Task: estimate the HSE06 hybrid DFT result for 3C-silicon carbide.
Answer: computed electronic band gap 2.25 eV
As measured, SiC (F-43m) has a band gap of 2.23 eV (3C).